Calculated properties

Within PBEsol, the neutral gallium self-interstitial (Ga$_{\mathrm{i}}$) in Al$_2$GaN$_5$Sc$_2$ (space group Imm2) (50-atom host supercell, chemical potentials taken from the elemental phases) is found to have a formation enthalpy of 5.97 eV.
Within PBEsol, a neutral silver-site vacancy (V$_{\mathrm{Ag}}$) (4-fold site) in Ag$_3$SnSr$_2$Zn$_4$ (space group P-4m2) (30-atom host supercell, chemical potentials taken from the elemental phases) (remark: doubtful: it relaxed to a cell whose proportions differ from the given one's by over 8%) is found to have a formation enthalpy of 0.72 eV.
Within r²SCAN, the (001) surface of La3PAs2 (space group Immm) (6.4 Å film) is found to have an electron work function of 3.47 eV.
Within r2SCAN+D3(BJ), a (10-10)-oriented surface of GaPd$_2$Sc (space group P6$_3$/mmc) (11.1 Å thick film) is found to have an electron work function of 3.73 eV.
Within r2SCAN-L, CSe$_5$Y$_6$ (space group C2/m) is found to have a D(E) averaged from about 0.4 eV below to about 0.4 eV above E$_F$ of 0.418 states/eV per atom.
A (100)-oriented surface of PtTi$_2$ (space group I4/mmm) (6.3 Å thick film) was studied in PBEsol, where its E$_{surf}$ equals 2.38 J/m2.
A freestanding sheet of Br$_6$Li$_2$Re (space group P-31m) (1L) was studied in HSE06 (remark: not the ground state; doubtful: it includes the strain energy of another functional's geometry), where its formation energy equals -1.08 eV atom⁻¹.
Ga2GeSe (space group I-42d) was studied in HSE06 (remark: doubtful), where its hole eff. mass (directional harmonic avg.) equals 0.150 m_0.
InSn2Te3 (space group P-3m1) was studied in PBEsol, where its D(E) averaged from about 0.2 eV below to about 0.2 eV above E$_F$ equals 0.400 states/eV per atom.
Within PBEsol, Cr$_8$Nb$_3$W (space group P3m1) is found to have a D(E) averaged from about 0.4 eV below to about 0.4 eV above E$_F$ of 1.204 states/eV per atom.
Within r²SCAN, a neutral copper-site vacancy (V$_{\mathrm{Cu}}$) (14-fold site) in Cu$_5$Ga$_2$Mg (space group P4/mmm) (32-atom supercell) is found to have a D(E) averaged from about 0.4 eV below to about 0.4 eV above E$_F$ of 0.268 states/eV per atom.
Sulfur replacing boron (S$_{\mathrm{B}}$) in B$_2$Rh$_3$Y (space group P6/mmm) (site fraction 1/12) was studied in vdW-DF (remark: doubtful: it includes the strain energy of another functional's geometry), where its substitution energy equals 0.11 eV.
Neutral carbon at an interstitial site (C$_{\mathrm{i}}$) in Al$_2$CoRu (space group Pmm2) (24-atom supercell) was studied in OFR2, where its D(E) averaged from about 0.4 eV below to about 0.4 eV above E$_F$ equals 0.418 states/eV per atom.
AuBa$_2$N (space group R3m) was studied in SevenNet-l3i5 (machine-learned potential), where its single-crystal elastic constant C44 equals 18.05 GPa, its ν (Hill average) equals 0.320, its longitudinal sound velocity v$_l$ (polycrystalline) equals 2.898 km s⁻¹, its transverse sound velocity v$_t$ of the polycrystalline aggregate equals 1.490 km s⁻¹ and its Debye temperature from elastic constants equals 160.8 K.
Co$_3$Ta (space group I4/mmm) was studied in HSE06 (remark: doubtful: it includes the strain energy of another functional's geometry), where its formation energy equals 0.31 eV atom⁻¹.
Within MS0, neutral krypton at an interstitial site (Kr$_{\mathrm{i}}$) in GeSn$_2$Te$_4$ (space group P-1) (35-atom supercell) is found to have a D(E) averaged from about 0.4 eV below to about 0.4 eV above E$_F$ of 0.416 states/eV per atom.
Sr2Bi2O5 (space group Pnma) was studied in r²SCAN, where its formation energy equals -2.13 eV atom⁻¹.
Tellurium replacing selenium (Te$_{\mathrm{Se}}$) in AsSe$_3$Y$_4$ (space group Pm-3m) (site fraction 1/12) was studied in N12 (remark: doubtful: it includes the strain energy of another functional's geometry), where its substitution energy equals 1.17 eV.
The (11-20) surface of BaIrAlO6 (space group P312) (5.1 Å film) was studied in HSEsol (remark: doubtful: it includes the strain energy of another functional's geometry), where its E$_{surf}$ equals 0.56 J/m2.
A (100)-oriented surface of CuK$_2$NbSe$_4$ (space group Fddd) (7.1 Å thick film) was studied in r2SCAN+D3(BJ)-ATM (remark: doubtful: it includes the strain energy of another functional's geometry), where its E$_{surf}$ equals 1.03 J/m2.
Within r²SCAN, platinum replacing silver (Pt$_{\mathrm{Ag}}$) (next to 8 Ca) in Ag$_5$Ca$_6$Ir (space group C2/m) (site fraction 1/15) is found to have a substitution energy of -1.42 eV.
Within HSE06, Hf substituting for Mg in MgSiO3 post-perovskite (space group Cmcm) (1 in 12) is found to have a cell parameter a of 2.685 Å, a lattice constant b of 9.244 Å, a lattice parameter c of 6.667 Å, a mean dopant–neighbour distance over the 8 closest atoms of 2.272 Å and a relative change in volume per atom of 2.276 %.
Within PBEsol, ruthenium replacing tin (Ru$_{\mathrm{Sn}}$) in CaO$_3$Sn (space group R-3) (site fraction 1/8) is found to have a substitution energy of 2.92 eV.
Within HSE06, tellurium replacing bromine (Te$_{\mathrm{Br}}$) in a sheet of Br$_2$NbS$_2$ (site fraction 1/12) is found to have a cell parameter a of 6.671 Å, a lattice constant b of 11.38 Å, a distance between the outermost atomic planes of 4.055 Å, a mean dopant–neighbour distance over the 2 closest atoms of 2.888 Å and a change in the in-plane area per atom of 0.466 %.